First-principles data

Mn₂Bi₃, (0001)-oriented film, about 9 Å thick, with Re for the outermost Mn
functional: r²SCAN
remark: doubtful
work function: 3.86 eV